Calculated properties

(11$\bar{2}$0)-oriented L11 PtPd surface, 5.5 Å thick layer by PBE (remark: doubtful: it includes the strain energy of another functional's geometry) -> surface energy 1.80 J/m2
(100)-oriented tetragonal ScIn$_{3}$Te$_{4}$ surface in I$\bar{4}$2m, #121, 4.1 Å thick layer by LDA -> mean distance to the nearest neighbour 2.903 Å, distance between the film's outermost nuclei 2.835 Å, shortest distance between two atoms 2.758 Å